DFT results

Crystal & Functional & Calculated band-gap energy [eV] \\
\hline
eta-Hf$_{3}$N$_{2}$ & r²SCAN+rVV10 & 0.0 \\